{"compound": "PtGaAlIn6O8", "space_group": "F-43m", "method": "LDA", "energy of mixing ΔE_mix (reference states: In6Ga2PtO8 and In6Al2PtO8, both in space group Fm-3m) [meV per atom]": -0.050}